Within r2SCAN, an O vacancy with added 2 F near the interface of monoclinic HfO2(001) on amorphous SiO2 (0.2 Å into the monoclinic HfO2 from interface 1) (remark: one site in one model; a metastable level in HSE06; includes a wider rearrangement of the stack; the same calculation in HSE06 missed its lab check) is found to have an Et − EV (-1/-2, m-HfO2) of 4.40 eV.